First-principles data

cobalt aluminum silicide Co2AlSi2 (P-3m1) | rSCAN | E_f -0.45 eV/atom
KHI2 (I4/mcm), under biaxial strain of -1.5% in the (001) plane | PET-OMat-S (machine-learned potential) | wavenumber of the lowest-lying optical phonon at the Brillouin zone centre (negative if imaginary) 32.22 cm^-1
intermetallic Ta3Nb3Cd3Ag (Amm2) | WC | calculated band gap 0.00 eV
MgCdZn2S4 (R3m) | DFT-PBEsol (remark: without LO-TO splitting) | highest phonon wavenumber at q = 0 (without LO–TO splitting) 382 cm^-1
HgCN2 (R-3m) | DFT (LDA) (remark: doubtful) | mean clamped-ion dielectric constant 6.802 | long-wavelength index of refraction (isotropic average) 2.608
scandium gallium nitride Sc2GaN3 (I4/mmm), under biaxial strain of +2% in the (001) plane | MACE-MPA-0+D3(BJ) (machine-learned potential) | volume per atom 11.0 Å³/atom
aluminum indium vanadium oxide AlInV2O8 (C2/m) | DFT-r2SCAN | isotropic average of the lattice thermal conductivity tensor at 300 K 11.61 W/mK | average lattice thermal conductivity of the isotopically pure crystal at 300 K 11.62 W/mK
hafnium sulfide HfS (P6_3/mmc) | DFT-r2SCAN | lattice parameter a 3.331 angstrom | unit-cell parameter c 7.059 angstrom | theoretical density 10.31 g cm⁻³ | average nearest-neighbor distance ⟨dNN⟩ 2.610 angstrom | mean bond length at the S site for 6-fold coordination 2.610 angstrom
intermetallic ScZrIn6 (P4/mmm) | PET-MAD-S 1.6 (machine-learned potential) | B0 64 GPa
SrMg4S2O3 (Cm) | DFT-r2SCAN | mean bond length at the S site for 6-fold coordination 2.705 angstrom | mean bond length at the O site for 6-fold coordination 2.399 angstrom
Li3AgCl4 (I-42m) | DFT-r2SCAN | static k value 4.8
AuZrPO5 (C2/c) | r2SCAN+D3(BJ) | conduction-band effective mass 0.73 m₀
Ti3AsN (P6_3/mmc) | DFT-r2SCAN | E_f -1.02 eV/atom
Ta3MoAsP3 (Amm2) | WC (remark: doubtful: it includes the strain energy of another functional's geometry) | E_f -0.83 eV/atom
B2 ScPt (Pm-3m) | DFT-PBEsol | density of states within about 0.2 eV of the Fermi energy 0.631 states/eV per atom | Fermi-surface average of vF 6.923 10⁵ m/s | shear modulus (VRH average) 44.34 GPa | E_VRH 121.3 GPa | elastic modulus C11 190.9 GPa | elastic modulus C12 133.5 GPa
chromium copper scandium nitride CrCu2ScN (P4/mmm) | r2SCAN+SOC (remark: doubtful: a reported test of magnetic order or of stability may not show what is said of it) | total magnetic moment per atom 0.52 μB per atom